compound & space group & system & theory & remark & result \\
\hline
GaSb (F-43m) with a substitutional zinc concentration of 1.1×10²¹ cm⁻³ (6.25% of the gallium sublattice) & - & neutral dopants in a periodic supercell, lattice constants fixed at the undoped r2SCAN+rVV10 values, without SOC & LAK on r2SCAN geometries & not checked against measurements & valence band maximum relative to the Fermi level 0.375 eV; E_C − E_F 1.125 eV \\
amorphous GaZnO_x (Ga/Zn = 1/1) & - & Zn atom (bonded to 4 O at 1.95 to 2.10 Å), undefected host, quenched structure no. 7 & HSE06 on r2SCAN geometries & such values missed their lab check; a learned potential made the glass & electric quadrupole interaction constant C_Q(⁶⁷Zn) -22.9 MHz \\
gaseous Ru(CO)(PF3) & - & name: carbonyl(trifluorophosphine)ruthenium & G0W0@ωB97X-D3(BJ)//ωB97X-D3(BJ) & not checked against measurements; a ground state's spin is unsure & E_B of occupied level 1 (numbered from the HOMO, degenerate levels grouped) 7.3 eV; E_B of occupied level 2 (numbered from the HOMO, degenerate levels grouped) 8.7 eV; E_B of occupied level 3 (numbered from the HOMO, degenerate levels grouped) 10.0 eV; E_B of occupied level 4 (numbered from the HOMO, degenerate levels grouped) 13.1 eV; E_B of occupied level 5 (numbered from the HOMO, degenerate levels grouped) 15.3 eV; E_B of occupied level 6 (numbered from the HOMO, degenerate levels grouped) 15.4 eV \\
bare AlN (10-10) substrate & - & C atom (in C9H24HfN3; bonded to 3 H and N; C-N 1.47 Å) of reacted Hf(NEtMe)4 (split into C9H24HfN3 (on Al and N) and C3H8N (on Al)), adsorption density 0.59 nm⁻² & r2SCAN on r2SCAN+rVV10 geometries & other products may be lower & Q_Bader of C (ground state) 0.32 e; Bader charge of C with the core hole (hole charge included) -0.78 e; extra electrons in the adsorbate's Bader volumes with the core hole relative to the ground state (overestimate of charge transfer) 0.17 \\
adsorbate-free NiO(100) & - & etch step CH3F(g) → CH3 (on 1 Ni) + F (on 1 Ni) (CH3F breaking its C-F bond), simulation cell with a 1.38 nm² cross-section parallel to the surface & r2SCAN+rVV10 & no Hubbard U & r(F-C) at the TS, bond broken 2.24 Å; lower bound on ν‡, the imaginary frequency at the saddle point 346 cm⁻¹ \\
cubic CaF2 (calcium fluoride) & Fm-3m & F-site O next to Ca-site Y, lowest-energy configuration for each charge state & HSE06 hybrid DFT & not checked against measurements & relaxation volume ΔV_rel of the +1 charge state, Fermi energy at the valence band edge 2.0 Å³; relaxation volume at charge +1, Fermi level at the bottom of the conduction band 14.2 Å³ \\
amorphous Al2O3 sandwiched between Mo(110) electrodes with 6.2 additional O atoms/nm² & - & Mo atom (bonded to 1 Si at 2.50 Å and 12 Mo at 2.68 to 3.14 Å; bonded to the added Si; 2.3 Å into the electrode from the electrode's outer plane) at Si on Mo's site (0.3 Å into the electrode from the electrode's outer plane) in a stack & LAK ΔSCF on r2SCAN geometries & atoms' shifts narrowly missed their lab check; one small model of the interface; the stack has a lower, rebuilt form & Mo 3d BE shift vs. the same atom without the defect -0.17 eV \\
GeS2 with an amorphous structure & - & reaction Ge-S + H2 → Ge-H + H-S of one molecule with one Ge-S bond, representative scissile bond of 2.26 Å, attacked Ge center 4-fold coordinated by S, departing S 2-fold by Ge with a bond angle of 83° & PBE0-D3(BJ) on r2SCAN+rVV10 geometries & not checked against measurements; a learned potential made the glass & reactant complex energy with respect to the isolated molecule and the empty glass -0.08 eV \\
clausthalite (lead selenide) & - & Se-site Br & r2SCAN+rVV10 with HSE06 band edges & a further charge may be stable; this method missed its lab check & highest stable charge q 1 e; q_min (lowest stable charge state) 0.00 e \\
Sc2O3 with an amorphous structure & - & one Ar atom, single-cell bottleneck, center-to-nearest-atom distance 2.05 Å in the pristine glass, closest approach 2.46 Å between Ar and O & r2SCAN+rVV10 & not checked against measurements; a learned potential made the glass; bonds of the glass change; the gas only turns or shifts at the saddle; a lower path may be missing & permeation energy barrier ΔE_perm (top of the easiest pathway through the glass, with the free gas as zero) 4.59 eV; E_a for diffusion (highest transition state on the easiest route through the glass vs. the most stable site) 2.49 eV; zero-point energy correction to the permeation barrier 0.03 eV \\
homogeneous gas reaction CrO2Cl2 + N2H4 → CrO(NH2NH)(OH)Cl2 (addition route) & - & - & PBE0-D3(BJ)//ωB97X-D3(BJ) & not checked against measurements; spin-contaminated; hybrids probably favor this open-shell state too much & molar reaction enthalpy Δ_rH at T = 298 K -132.3 kJ mol⁻¹ \\
reaction Co(acac)2(g) + Si2H6(g) → Co(s) + 2 SiH3OC(CH3)(CHC(CH3)(O))(g) & - & acac: acetylacetonate & optB88-vdW//rev-vdW-DF2 & this method missed its lab check, putting depositions too far uphill & ΔE_el for the reaction -1.09 eV; reaction free energy at 200 °C with each gas at 1 bar -1.14 eV; reaction free energy at 300 °C with each gas at 1 bar -1.16 eV; reaction free energy at 400 °C with each gas at 1 bar -1.17 eV \\
gaseous Si(CF3)4 & - & name: tetrakis(trifluoromethyl)silane & binary-encounter-Bethe (BEB) theory on Hartree-Fock orbitals with an ωB97M-V threshold & this method missed its lab check; its ionization threshold is unsure & peak electron-impact TICS 18.0 Å² \\
reaction AlCl3* + NiCl2* → AlCl4* + NiCl* on the Al-terminated Ni2Al3(10-11) surface & - & - & optB88-vdW//rev-vdW-DF2 & this method puts whole depositions too far uphill & reaction energy for separately adsorbed reactants and products 0.56 eV \\
a-In–Ga–Zn–O with cation ratio In:Ga:Zn = 2:3:1 & - & O atom (bonded to 2 In, 1 Ga and 1 Zn; 3.77 Å from the defect) at interstitial H (charge -1; as a hydroxyl; nearest metals Zn at 2.2 Å, In at 2.4 Å, In at 2.6 Å, In at 2.8 Å and Ga at 3.3 Å) & HSE06 on r2SCAN geometries & such values missed their lab check; a learned potential made the glass; metals trap two of the electrons, and in HSE06 such forms are almost never as stable as charge +1 & NQCC C_Q for ¹⁷O -4.34 MHz \\
gallium antimonide-I & - & Sb-site Cl, charge state +2, free-carrier scattering neglected, defect concentration 1 × 10²⁰ cm⁻³ & r2SCAN + T-matrix and Boltzmann transport & this method missed its lab check on dopants that give free carriers; the defect's scattering is probably a little low; rough, as an atom is too loosely held to be harmonic & k_L (T = 300 K, boundary scattering length 20 nm) 3.05 W m-1 K-1; k_L (T = 300 K, boundary scattering length 100 nm) 4.86 W m-1 K-1; k_L (T = 300 K, boundary scattering length 1000 nm) 6.51 W m-1 K-1 \\
cubic MgZn3Se4 & P-43m & Ru interstitial, ordered alloy, under the most favorable growth conditions for the defect, Δμ_Ru = 0 eV relative to the elemental phase & r2SCAN with HSE06 band edges & a lower state may be missing; not checked against measurements & defect formation energy ΔH_D,q (q = +2, E_F = E_V) 0.82 eV; defect formation energy ΔH_D,q (q = +1, E_F = E_V) 1.90 eV; defect formation energy ΔH_D,q (q = 0, E_F = E_V) 3.58 eV; defect formation energy ΔH_D,q (q = -1, E_F = E_V) 6.56 eV; defect formation energy ΔH_D,q (q = -2, E_F = E_V) 9.71 eV; formation energy ΔE_f with the Fermi level at the center of the bandgap 3.22 eV \\
alpha-Al2O3 & R-3c & La on Al's site next to Zr on Al's site, charge +1 & r2SCAN meta-GGA & such values missed their lab check, which had only other elements & initial-state Al 2p core-level binding-energy shift relative to the perfect crystal, averaged over 2 atoms 3.1 Å from the defect center 0.41 eV \\
a-SiOCN containing 11 at.% H (Si40O40N18C10H14 cell) & - & reaction Si-O + H2S → Si-SH + H-O of one molecule with one Si-O bond, for cleavage of one 1.63 Å bond selected for a low transition-state energy, where the attacked Si has 4 O neighbors and the departing O has 2 Si neighbors, with an Si–O–Si angle of 144° & transition-state theory on r2SCAN+rVV10 & not checked against measurements; the glass is a bond-switching model; no tunnelling or back reaction & lg A at 900 °C (prefactor A in s⁻¹, incl. ZPVE contribution) 11.5 \\
Ni2Si & Pnma & Br migration by the interstitial mechanism, at rest Br takes a site of Si and pushes that atom out, at the highest saddle for diffusion along [010], Br next to 7 Ni and 2 Si, host Ni/Si displaced off the lattice sites & r2SCAN meta-GGA & rough, from a coarse k-mesh & Ω_rel 30.0 Å³ \\
clean rhodium (111) surface & - & ordered monolayer of the carboxylic acid C12H25NO2 (R-COOH → RCOO* + ½ H2, R = 11-aminoundecyl) & BEEF-vdW on rev-vdW-DF2 geometries & this kind of calculation missed its lab check & coverage Γ of lowest E per molecule (tested at 4.02, 4.6 and 5.36) 5.36 molecules/nm² \\
the gas-phase silylation WOF4 + Si2Cl6 → WO(SiCl3)F3 + SiCl3F & - & - & r2SCAN-D4//ωB97X-D3(BJ) & not checked against measurements & activation enthalpy at 298 K relative to the separated reactants on the singlet surface 156.6 kJ mol⁻¹ \\
otherwise hydrogen-covered (0001) face of 4H-SiC with bilayer steps & - & reaction SiH3* + H* → SiH2* + H2(g) (elimination from an adsorbed fragment; the group's H leaves with the other site's H) at an atom of a step's edge and a top atom bonded to it (C-SiH3 and Si-H), cell cross-section 2.62 nm² parallel to the surface & r2SCAN+rVV10 & not checked against measurements & E_rxn to fully separated products 1.85 eV; pre-desorption reaction energy (to adsorbed products) 1.83 eV; energy required to desorb the gaseous product 0.03 eV \\
Ru substituting for Al at the coincidence interface of Al-terminated θ-CuAl2(001) with two sheets of graphene & - & solute substituted into the most highly compressed Al site, one per 1.08 nm², 3:20 surface cells matched, rotation angle 15°, graphene strains 3.5% and -0.4% & r2SCAN+rVV10 & not checked against measurements; an idealized interface, with no sites tried inside the graphene & solute binding energy relative to a substitutional site in bulk CuAl2, negative if bound -0.11 eV \\
hydrogen adatom on the (211) face of iridium with a pre-existing C5H5 adlayer of 1.6 rings per nm² & - & 1.82 nm² of surface per periodic cell & optB88-vdW//rev-vdW-DF2 & the same calculation in rev-vdW-DF2 missed its lab check on clean surfaces; the clean surface's cell may differ in width & change in adsorption energy relative to the clean surface (positive = weaker binding) 0.01 eV \\
monoclinic zirconia & - & Zr-site Cu, spin magnetic moments of 1 and 0 μB in charge states -2 and -3, respectively & DD-r2SCAN & the host also self-traps holes; such values missed their lab check & vertical emission energy for radiative capture of a hole by the defect in charge state -3 3.59 eV; vertical optical transition energy for hole ionization at q = -2 5.80 eV \\
amorphous In-Ga-Zn oxide (In:Ga:Zn = 1:3:6) & - & O atom (bonded to 2 In and 2 Zn at 1.95 to 2.27 Å), defect-free, quenched sample 6 & HSE06 on r2SCAN geometries & such values missed their lab check; a learned potential made the glass & NQCC C_Q for ¹⁷O -2.72 MHz \\
amorphous InZnO_x (In/Zn = 1/2) & - & In atom (with a share of the trapped electrons; neighbours O at 2.18, 2.21, 2.22 and 2.35 Å; nearest metal Zn at 2.65 Å; 1.7 Å from the defect) at an O vacancy (charge 0; the missing O was bonded to 2 In and 2 Zn; nearest metals In at 1.7 Å, Zn at 2.1 Å, Zn at 2.4 Å, In at 2.6 Å and Zn at 3.2 Å) & LAK ΔSCF on r2SCAN geometries & not checked against measurements; a learned potential made the glass; it may ionize in a larger cell & indium 3d core-level binding energy minus its mean value in the film without defects -0.35 eV \\
Mg_Ga centre near the interface of Al2O3-capped Al0.25Ga0.75N(0001) & - & at a depth of 3.5 Å in Al0.25Ga0.75N, measured from interface 1 between its Ga face (0001) and Al2O3 & HISS & one site in one model; shallow levels aren't counted & equilibrium trap charge state with the Fermi level at E_v of Al0.25Ga0.75N 1 e; favored charge state under n-type-limit conditions, E_F = E_C of Al0.25Ga0.75N -1 e \\
unfunctionalized (10-10) face of ZnO in the wurtzite structure & - & F atom (in ClF2; bonded to Cl) of reacted ClF3 (split into ClF2 (on O and Zn) and F (on Zn)), adsorption density 0.75 nm⁻² & r2SCAN ΔSCF on r2SCAN+rVV10 geometries & not checked against measurements; other products may be lower & initial-state part of the F 1s BE shift, referenced to F bonded to Cl in gaseous ClF3, mean over 3 such atoms -0.36 eV \\
second transition state in the aqueous cleavage of the Si-Si bond of SiH2(NH2)-SiH3 (a cluster model of silicon-rich nitride) by water & - & 3 further explicit waters, in pure water, associative path; at this point: Si-Si breaks & ωB97M-V/SMD//B3LYP-D4 & - & Wiberg bond order (WBO) of the silicon–silicon bond to the leaving group 0.07; intrinsic atomic orbital (IAO) charge on the Si center 1.31 e; IAO partial charge of the leaving silicon atom -0.28 e \\
one Ga atom on substrate-free monolayer 1H-WSe2 with a W-centred vacancy including three of its first-shell Se atoms (cut from the top face) & - & deposited from above, final relaxed position & r2SCAN+rVV10 & this method missed its lab check & Δz from the sheet mid-plane (positive upward) 2.50 Å \\